Calculated properties

When a C dangling bond (backed by three Si) with added NH2 near the interface of SiO2 on the polar faces of 4H-SiC (distance from interface 2 0.9 Å, within 4H-SiC, (0001̄) C-face in contact with SiO₂) is calculated with DFT-HSE06 (remark: one site in one model), the net spin moment (charge state +2) is 0.00 μB.
We ran scalar-relativistic ωB97M-V on an isolated pair of neutral Rh and Pb atoms (lowest electronic state found, spin-unrestricted) (remark: unlike r2SCAN's) and found that its net number of unpaired spins (0.5 Å apart) is 3.
When the gas-phase ion-pair formation e⁻ + SeH(NEtMe) → Se(NEtMe)⁺ + H⁻ + e⁻ is calculated with CCSD(T)//ωB97X-D3(BJ) (remark: not checked against measurements), the thermochemical threshold energy at 0 K is 9.51 eV.
When an isolated pair of neutral Zr and Tl atoms (lowest electronic state found) is calculated with scalar-relativistic r2SCAN, the highest occupied orbital energy (0.35 Å apart) is -3.25 eV, the highest occupied orbital energy (0.4 Å apart) is -2.52 eV, the highest occupied orbital energy (0.45 Å apart) is -3.18 eV, the highest occupied orbital energy (0.5 Å apart) is -3.12 eV, the highest occupied orbital energy (0.6 Å apart) is -3.83 eV and the highest occupied orbital energy (0.7 Å apart) is -3.77 eV.
We ran transition-state theory on HSE06-D3(BJ)//r2SCAN+rVV10 on MoO2Cl2 adsorbed on a full inhibitor layer of butanethiol (bound by BuSH + OH* → C4H9S* + H2O; 3.0 per nm²), less one molecule per cell, on hydroxylated m-ZrO₂(1̄11), bridging OH coverage 4.5 nm⁻² (lateral cell area 1.33 nm², under 10 Pa of gas) (remark: not checked against measurements; with estimated vibrations) and found that its log10 of the equilibrium fractional coverage by the intact molecule, ignoring reactions (400 °C) is 0.0.
When a Hf atom (in C6H20HfN3O3Sn; bonded to 2 O and 3 N) of the adsorbed product of the step Sn-O-H* + Hf(NMe2)4 → Sn-O-Hf(NMe2)3* + HNMe2 (earlier: SnCl4 binds at O-H and loses Cl as HCl, then H2O replaces the grafted group's Cl with OH, releasing HCl (three times)) on α-cristobalite SiO₂(101) surface with 4.9 single silanol groups per nm² (coverage = 0.61/nm2) is calculated with r2SCAN ΔSCF on r2SCAN+rVV10 geometries (remark: not checked against measurements; the product may have lower forms; less sure for a transition metal in a compound), the core-level Hf 4f7/2 binding-energy shift (relative to Hf bonded to 4 N in gaseous Hf(NMe2)4) is 1.38 eV, the initial-state part of the Hf 4f7/2 shift (relative to Hf bonded to 4 N in gaseous Hf(NMe2)4) is 1.77 eV and the final-state (screening) part of the Hf 4f7/2 shift (relative to Hf bonded to 4 N in gaseous Hf(NMe2)4) is -0.39 eV.
We ran r2SCAN+rVV10 on monoclinic (P21/c) HfO2 with Gd on 6.25% of the cation sites and Ta on 6.25% of the cation sites (stress-free, one quasi-random Hf28Gd2Ta2O64 cell) and found that its density is 10.068 g/cm³ and its effective polar phonon frequency is 338 cm-1.
When the gas-phase ligand exchange Al(C2H5)3 + BH3 → AlH(C2H5)2 + BH2CH2CH3 is calculated with PW6B95-D3(BJ)//ωB97X-D3(BJ) (remark: not checked against measurements), the reaction enthalpy at 298 K is -22.5 kJ/mol.
We ran DFT-HSE06 on Sr and Ge co-doped wurtzite GaN (12.5% and 12.5% of cation sites, respectively) (fully relaxed, single Ga₃₆Sr₆Ge₆N₄₈ SQS, single domain) (remark: the same calculation in r2SCAN+rVV10 missed its lab check) and found that its piezoelectric constant d33 is 3.1 pm/V, its piezoelectric constant d31 is -1.5 pm/V, its piezoelectric constant d15 is -3.9 pm/V and its piezoelectric constant d33,f of a clamped film (along c) is 2.17 pm/V.
When the reaction Si2H6(g) → SiH3* + SiH3* (dissociative adsorption) at two bonded surface atoms (bare Si and bare Si) on Si(110) surface with all other surface sites capped by H (1.25 nm² slab cell) is calculated with transition-state theory on RPBE//r2SCAN+rVV10 (remark: r2SCAN+rVV10 missed its lab check on barriers), the log10 of the rate of crossing the barrier in s⁻¹ (from the gas at 1 Torr, per free site, 400 °C) is -3.3, the log10 of the rate of crossing the barrier in s⁻¹ (from the gas at 1 Torr, per free site, 600 °C) is -2.1, the log10 of the rate of crossing the barrier in s⁻¹ (from the gas at 1 Torr, per free site, 800 °C) is -1.3 and the log10 of the rate of crossing the barrier in s⁻¹ (from the gas at 1 Torr, per free site, 1000 °C) is -0.7.
When a chlorine interstitial (Clᵢ) in ordered In₀.₇₅Al₀.₂₅As in P4̄3m, No. 215 (alloy with ordered site occupancies) is calculated with r2SCAN+rVV10 with HSE06 band edges (remark: a lower state may be missing), the zero phonon line (hole capture at charge -1) is 0.74 eV.
We ran ωB97M-V//ωB97X-D3(BJ) on the gas-phase dissociative ionization e⁻ + HfF(NMe2)2 → Hf(NMe2)2⁺ + F + 2 e⁻ (remark: not checked against measurements) and found that its thermochemical threshold energy at 0 K is 12.52 eV.